First-principles data

Li₄Ni₃O₃F₄ [I4/mmm, tetragonal]
functional: r2SCAN+U
E_f: -2.31 eV per atom

MgSiAsP [I212121]
functional: r2SCAN+rVV10
E_f: -0.46 eV per atom